{"formula": "RbNb3O8", "sg": "Pmmn", "xc": "r2SCAN meta-GGA", "calculated least direct gap [eV]": 3.33}
{"formula": "Cs₃TlMn₂Br₈", "sg": "P3̄m1, no. 164", "xc": "HSE06 hybrid DFT", "calculated least direct gap [eV]": 4.55, "calculated band gap with spin-orbit coupling [eV]": 4.18}
{"formula": "SrZn2MnF8", "sg": "I-4", "xc": "HSE06 hybrid DFT", "calculated least direct gap [eV]": 5.41}
{"formula": "K₃TlBr₆", "sg": "P2₁/c, no. 14", "xc": "HSE06 hybrid DFT", "calculated least direct gap [eV]": 2.97, "calculated band gap with spin-orbit coupling [eV]": 2.84, "calculated least direct gap with spin-orbit coupling [eV]": 2.84}
{"formula": "CsRbZnSn", "sg": "P2₁/m, no. 11", "xc": "HSE06 hybrid DFT", "calculated least direct gap [eV]": 0.85, "calculated band gap with spin-orbit coupling [eV]": 0.85, "calculated least direct gap with spin-orbit coupling [eV]": 0.85}
{"formula": "Ti₃OCl₇", "sg": "Cm, no. 8", "xc": "r2SCAN+U+rVV10", "calculated least direct gap [eV]": 1.58}
{"formula": "TaTcS₄", "sg": "Pm, no. 6", "xc": "HSE06 hybrid DFT", "calculated least direct gap [eV]": 1.81, "calculated band gap with spin-orbit coupling [eV]": 0.93, "calculated least direct gap with spin-orbit coupling [eV]": 1.64}
{"formula": "Ba₂Ag₂US₅", "sg": "C2/m, no. 12", "xc": "HSE06 hybrid DFT", "calculated least direct gap [eV]": 2.23}